When gaseous MoCl4(NCMe) (name: (acetonitrile)tetrachloromolybdenum) is calculated with binary-encounter-Bethe (BEB) theory on G0W0 levels//ωB97X-D3(BJ) (remark: not checked against measurements), the total electron-impact ionization cross section at 70 eV is 26.1 Å², the total electron-impact ionization cross section at 100 eV is 25.1 Å², the total electron-impact ionization cross section at 200 eV is 19.5 Å², the total electron-impact ionization cross section at 500 eV is 11.3 Å² and the total electron-impact ionization cross section at 1000 eV is 6.80 Å².
We ran HSE06 on B on Si's site next to Cl on C's site in 4H-SiC [P63mc] (4H polytype, charge +1, spin 1/2, on the hexagonal site of C and the quasi-cubic site of Si, about C1 symmetry, nucleus: Cl with 3 Si at 2.20 to 2.48 Å and 1 B at 2.36 Å, part of the defect, 2.48 Å from the atom with the most spin) (remark: the sign means little, as η is near 1) and found that its quadrupole coupling eQVzz/h of ³⁵Cl is 18.9 MHz and its field-gradient asymmetry η is 0.93.
We ran transition-state theory on ωB97M-V//r²SCAN+rVV10 with a CCSD(T) cluster correction on the etch step (*O)SiF3 + H(g) → *O• + SiHF3(g) (H• breaking the last Si-O back bond, from the Si side; once the site has reacted with 2 HF) on amorphous SiO2 surface with an F coverage of 4.1 nm⁻² (initial bond lengths at one Si site: Si–F 1.56, 1.57, 1.57 Å, Si–O 1.60 Å, cell area 1.45 nm²) (remark: this method missed its lab check on barriers; one patch of a glass that a learned potential made; one site of one small amorphous model; other bonds change too; semilocal DFT tends to lower or remove radicals' barriers; the products lie above the transition state; the surface is metastable, as it has a lower form) and found that its log10 of the rate of crossing the barrier in s⁻¹ (from the gas at 1 Torr, per free site, 25 °C) is -34.2, its log10 of the rate of crossing the barrier in s⁻¹ (from the gas at 1 Torr, per free site, 250 °C) is -17.3 and its log10 of the rate of crossing the barrier in s⁻¹ (from the gas at 1 Torr, per free site, 600 °C) is -8.4.
When Be on Zr's site in HfZrO4 [P21] (an ordered alloy) is calculated with HSE06 (remark: a further charge may be stable), the highest stable charge is 3 e and the lowest stable charge is -2 e.
We ran HISS on defect complex of an oxygen vacancy and an added nitrogen atom near the a-SiO2/a-InGaZnO4 heterointerface (3.3 Å into the a-InGaZnO4 from interface 1) (remark: one site in one model; one charge is only metastable; the glass itself may hold the carrier; the passivant doesn't stay bonded at the defect; includes a wider rearrangement of the stack; an unsure charge correction; the same calculation in HSE06 missed its lab check) and found that its transition level above valence band of amorphous InGaZnO4 (+5/+4) is 3.61 eV.
When a phosphorus dopant on an oxygen site (P_O) in beta-gallium(III) oxide [C2/m] (O site with 4 Ga ligands, mean bond length 2.01 Å, net spin moment 0 μB when the charge is +5 and 1 μB when it is +4) is calculated with HSE06 (remark: it has rearranged away from the named sites; the same atoms are lower as another defect; one charge is never the lowest (negative U); an unsure charge correction), the mass-weighted displacement ΔQ between the charge states (+5/+4) is 4.12 amu^½ Å and the largest displacement of an atom between the charge states (+5/+4) is 0.42 Å.
We ran HSE06 on r²SCAN geometries on an In atom (bonded to 5 O; 3.86 Å from the defect) at an O vacancy (charge 0; the missing O was bonded to 4 In; nearest metals In at 1.5 Å, In at 2.2 Å, In at 2.2 Å, In at 2.5 Å and In at 3.7 Å) in amorphous InGaO_x (In/Ga = 3/1) (remark: such values missed their lab check, which had only other elements; a learned potential made the glass) and found that its quadrupole coupling C_Q of ¹¹⁵In is 214 MHz.
We ran ωB97X-D3(BJ) on gaseous VO(CH3N(CH3)NH)Cl2 and found that its dipole moment is 6.93 D.
When SiH3 adsorbed on (111)-oriented, Ni/Si-terminated NiSi after prior adsorption of 8.6 CO per nm² (1.16 nm² of surface per periodic cell) is calculated with r²SCAN+rVV10//rev-vdW-DF2 (remark: the same calculation in rev-vdW-DF2 missed its lab check on clean surfaces; the surface itself rearranges; the layer rearranges into a higher form than its reference, and a lower one may exist), the formation energy (against SiH4(g) and H2(g)) is -0.37 eV and the change in adsorption energy from the clean surface (positive if weaker) is 0.60 eV.
When the scandium–iron complex (Sc_Ga–Fe_Ga) in gallium nitride (charge +1, spin 2, about C1 symmetry, nucleus: N with 1 Fe at 1.94 Å and 3 Ga at 1.96 to 1.97 Å, 1.94 Å from the atom with the most spin, mean of 2 alike) is calculated with HSE06, the isotropic ¹⁴N hyperfine coupling a is 7.08 MHz, the axial ¹⁴N hyperfine coupling b (A∥ = a + 2b) is 1.59 MHz, the quadrupole coupling eQVzz/h of ¹⁴N is -0.79 MHz, the field-gradient asymmetry η is 0.79, the net spin on the atom (in its Voronoi cell) is 0.162 electrons and the net s spin on the atom (in its PAW sphere) is 0.011 electrons.
We ran r²SCAN on a free-standing (100) slab, 2.2 nm thick, of tantalum nitride [Fm-3m] (10-layer slab) (remark: this method missed its lab check on elements' work functions) and found that its work function is 3.05 eV.
We ran RPBE//r²SCAN+rVV10 on the reaction Sc* + 3 F* + 2 iPrOH(g) → Sc vacancy + ScF(OiPr)2(g) + 2 HF(g) at a top Sc atom (originally bonded to 5 F) on five-coordinate site of ScF3(100) (simulation cell with a 1.62 nm² cross-section parallel to the surface) (remark: r2SCAN+rVV10 missed its lab check on which materials etch; includes a rearrangement of the surface; the vacancy's form may be peculiar to r2SCAN+rVV10) and found that its overall reaction energy per atom removed is 5.77 eV.
When randomly distributed substitutional Ti on Ta sites in tantalum [Im-3m] (N_defects/N_sites = 25.0/100) is calculated with r²SCAN on PBEsol geometries, the rough share of the projected density of states at the Fermi level (on Ta) is 71 % and the rough share of the projected density of states at the Fermi level (on Ti) is 29 %.
We ran rev-vdW-DF2 on the band of the O-H stretch of OH bonded to Ga and In (one mode per cell) at the reacting site before the step O-H* + Si2Cl6 → O-Si(SiCl3)Cl2* + HCl (SiCl3 = trichlorosilyl) on amorphous InGaZnO4 surface with 6.9 OH groups per nm² (cell covering 1.2 square nanometres) (remark: one small patch, and a learned potential made the glass) and found that its mean length of the stretching bonds is 0.975 Å.
We ran HSE06 on a titanium dopant on a gallium site (Ti_Ga) in gallium arsenide (charge -1, spin 1, about Td symmetry, nucleus: Ti with 4 As at 2.54 Å, part of the defect and with the most spin) (remark: transition-metal guests' couplings missed their lab check; much of the isotropic part may be the PAW potential's error; the orbital term is left out, and may be large) and found that its principal ⁴⁷Ti hyperfine value (smallest in size) is 22.9 MHz, its principal ⁴⁷Ti hyperfine value (middle in size) is 22.9 MHz, its principal ⁴⁷Ti hyperfine value (largest in size) is 22.9 MHz and its core-polarization part of the isotropic ⁴⁷Ti hyperfine coupling is 44.4 MHz.
When SiHCl3* scission to SiHCl2* + Cl* on Si-terminated IrSi (011) (axis convention b < a < c) precovered by 7.6 Si nm⁻² (1.57 nm² of surface per periodic cell) is calculated with harmonic transition-state theory on rev-vdW-DF2 (remark: this method missed its lab check on clean surfaces' barriers; the saddle is mainly another motion than the bond's breaking), the log10 of the forward rate constant in s⁻¹ (200 °C) is 8.3, the log10 of the forward rate constant in s⁻¹ (300 °C) is 8.9, the log10 of the forward rate constant in s⁻¹ (400 °C) is 9.4 and the log10 of the reaction probability per collision from the gas (300 °C) is -3.3.
When a Zn atom (bonded to 4 O; 2.58 Å from the defect) at interstitial H (charge -1; as H on metal; nearest metals Zn at 1.7 Å, Zn at 1.8 Å, Zn at 1.9 Å, Zn at 2.6 Å and Zn at 3.3 Å) in amorphous Ga-Zn oxide (Ga:Zn = 1:2) is calculated with r²SCAN (remark: such values missed their lab check; a learned potential made the glass; usually not the lowest form at this charge; the sign means little, as η is near 1), the quadrupole coupling C_Q of ⁶⁷Zn is -17.6 MHz and the field-gradient asymmetry η is 0.90.
We ran PBEsol on the band of the antisymmetric C-H stretch of CH3 bonded to N (the highest in wavenumber of 3 such; 2 modes per cell) at the reacting site after the step SiMe2(NMe2)2 → SiMe2(NMe2)* + NMe2* on pristine m-HfO2(-111) surface (cell covering 1.3 square nanometres) (remark: the product may have lower forms) and found that its mean length of the stretching bonds is 1.100 Å.
We ran r²SCAN+rVV10 with HSE06 band edges on Ag on Cd's site in Mg3CdTe4 [P-43m] (an ordered alloy, in the growth that favours it most, with chemical potentials relative to the elements of -0.08 eV for Ag and -0.94 eV for Cd) (remark: not checked against measurements) and found that its formation energy with Fermi level at valence band top (charge +2) is 1.50 eV, its formation energy with Fermi level at valence band top (charge -1) is 1.78 eV and its formation energy with Fermi level in mid gap is 0.41 eV.
We ran harmonic transition-state theory on optB88-vdW//rev-vdW-DF2 on the reaction HfH(cyclo[CCHCHCHCH])(Cp)* → Hf(cyclo[CCHCHCHCH])(Cp)* + H* on Hf/N-terminated HfN(100) (remark: the same calculation in rev-vdW-DF2 missed its lab check on barriers) and found that its log10 of the forward rate constant in s⁻¹ (200 °C) is 1.3, its log10 of the forward rate constant in s⁻¹ (300 °C) is 3.5, its log10 of the forward rate constant in s⁻¹ (400 °C) is 5.0 and its log10 of the backward rate constant in s⁻¹ (300 °C, per site at unit coverages) is 7.1.
When a surface N atom (bonded to 2 H and Si, and to Si of the adsorbate; donating an H bond to N; level with the adsorbate-free surface's top heavy atom; one of 2 alike) beside intact adsorbed SiCl4 on NH2/NH-terminated β-Si3N4(10-10) with 4.5 NH2 nm⁻² and 4.5 NH nm⁻² (at a coverage of 0.76/nm²) is calculated with r²SCAN ΔSCF on r²SCAN+rVV10 geometries (remark: its lab check passed, but had no case like this), the core-level N 1s binding energy (from the vacuum level of the adsorbate-free surface, calibrated to one measured line) is 403.35 eV, the core-level N 1s binding-energy shift (relative to the substrate's own line) is 2.00 eV, the initial-state part of the N 1s shift (relative to the substrate's own line) is 1.39 eV and the final-state (screening) part of the N 1s shift (relative to the substrate's own line) is 0.61 eV.
When the etch step *TiCl2 + HF(g) → *TiCl2-F + H (on 1 O), where F is shared with Ti (HF splitting its H-F bond) on chlorinated (110) face of rutile-phase TiO2 carrying 2.6 terminally bound and 2.6 bridge-bonded chlorine atoms per nm² (before the step, one Ti at the site has bonded neighbors O at 1.83, 1.84, 1.96, 2.01 Å and Cl at 2.47, 2.50 Å, simulation cell area 1.15 nm²) is calculated with HSE06-D3(BJ)//r²SCAN+rVV10 (remark: not checked against measurements; includes the strain of a crowded layer; sensitive to the slab's thickness), the adsorption energy before reaction (negative if bound) is -0.86 eV.
We ran r²SCAN ΔSCF on r²SCAN+rVV10 geometries on a Cl atom (in Cl5Si2; bonded to Si; one of 5 alike) of reacted Si2Cl6 (split into Cl5Si2 (on P) and Cl (on In)) on bare (110) face of InP (at a coverage of 0.68/nm²) (remark: its lab check passed, but had no case like this; other products may be lower) and found that its core-level Cl 2p3/2 binding energy (from the vacuum level of the adsorbate-free surface, calibrated to one measured line) is 204.91 eV.
When the reaction Ti(CH3CH(CH3)O)* + H* → Ti* + CH3CH(CH3)OH* on Si/Ti-terminated Ti5Si3(0001) is calculated with optB88-vdW//rev-vdW-DF2 (remark: the same calculation in rev-vdW-DF2 missed its lab check; the program warned about an electronic state; the saddle is only one stage's, and another may be higher; DFT didn't follow the whole path), the activation barrier from the separately adsorbed reactants is 2.59 eV.